First-principles data

| Crystal | Case | Theory | Remark | Summed infrared intensity of their stretches (after the step, field normal to the surface) [km/mol] |
|---|---|---|---|---|
| H–Si(111) (one Si–H bond per surface Si) | cell's unreacted Si-H bonds (4, held in place) around the step Si-H* + SiMe3(NMe2) → Si-SiMe3* + HNMe2, supercell cross-section 1.2 nm² | PBEsol Born charges | not checked against measurements; the product may have lower forms; rough, from few k-points | 40 |